| Formula | System | Theory | Remark | Effective thin-film piezoelectric constant d33,f, clamped in plane, along c [pm/V] |
|---|---|---|---|---|
| polar orthorhombic (Pca21) ZrO2 with Sr on 6.25% of the cation sites and W on 6.25% of the cation sites | stress-free, one quasi-random Zr28Sr2W2O64 cell, single domain, axis 1 the long one and 3 along the polarization as counted from fluorite | r2SCAN+rVV10 | not checked against measurements | -6.38 |